First-principles data

EuNi4B (space group P6/mmm) by r²SCAN → formation energy per atom -0.29 eV/atom
SrCaSn2As2 (space group P4mm) by r2SCAN+rVV10 → formation energy per atom -0.88 eV/atom
RbC8 (space group Fddd) by r²SCAN → formation energy per atom -0.06 eV/atom; vs observed: formation enthalpy -48.5 kJ/mol (from graphite and excess metal)
Sr2CuNpS5 (space group Cmc2_1) by r²SCAN → formation energy per atom -1.76 eV/atom
ordered In0.5Al0.5Sb (space group I-42d) by r2SCAN+rVV10 → formation energy per atom -0.22 eV/atom
ordered Hf0.5Ti0.5As (space group R3m) by r²SCAN → formation energy per atom -1.04 eV/atom
Cs2TcBr5F (space group I4mm) by r2SCAN+rVV10 → formation energy per atom -1.59 eV/atom
YMnO3 (space group P2_1/m) by r2SCAN+U → formation energy per atom -3.01 eV/atom
Be3(PO4)2 (space group C2/c) by r²SCAN → formation energy per atom -2.71 eV/atom
TaNiAs2 (space group Pnma) by r²SCAN → formation energy per atom -0.46 eV/atom
C22H24N4O4Zn (space group P-1) by r2SCAN+rVV10 → formation energy per atom -0.17 eV/atom
BaSrNI (space group R-3m) by r2SCAN+rVV10 → formation energy per atom -1.32 eV/atom
MgHg2 (space group I4/mmm) by r²SCAN → formation energy per atom -0.13 eV/atom; vs observed: formation enthalpy -0.209 eV/atom (298 K, Knudsen effusion mass spectrometry)
Rb2CaEuP2 (space group P-4m2) by r2SCAN+rVV10 → formation energy per atom -0.93 eV/atom
HgZnCl2 (space group I4/mcm) by r2SCAN+rVV10 → formation energy per atom -0.91 eV/atom
Sr2Mg3Cu2 (space group C2/m) by r²SCAN → formation energy per atom -0.06 eV/atom
Pd2PtSn4 (space group R-3m) by r²SCAN → formation energy per atom -0.45 eV/atom
BiAuSnTe3 (space group P2_1/m) by r2SCAN+rVV10 → formation energy per atom -0.14 eV/atom
Y2NiRhO6 (space group P2_1/c) by r2SCAN+U → formation energy per atom -2.55 eV/atom
ordered Hf0.25Zr0.75Pd3 (space group P4/mmm) by r²SCAN → formation energy per atom -0.83 eV/atom
C3H8O6P2Zn (space group P21/c) by r2SCAN+rVV10 → formation energy per atom -1.10 eV/atom
Mg2CuAu8 (space group Immm) by r²SCAN → formation energy per atom -0.26 eV/atom
La2Ni4GeSb3 (space group P-4m2) by r²SCAN → formation energy per atom -0.75 eV/atom
Tl3Nd2PmSe6 (space group C2/m) by r2SCAN+rVV10 → formation energy per atom -1.59 eV/atom